Simulation summary

| compound | space group | system | method | surface energy γ [J/m2] |
|---|---|---|---|---|
| Zr4CoPd | I422 | (312) surface | r2SCAN | 1.77 |